Calculated properties

rev-vdW-DF2 predicts that NbSeS (#164) has an enthalpy of formation of -1.00 eV atom⁻¹.

hybrid DFT (HSE06) gives La11Ga20SbO48 (#22) an enthalpy of formation of -2.52 eV atom⁻¹.